Simulation summary

Crystal; Symmetry; Case; Theory; Average volume per atom [Å3/atom]
HfSnO4; Cmmm, orthorhombic; at 7.5 GPa; sX-LDA; 11.3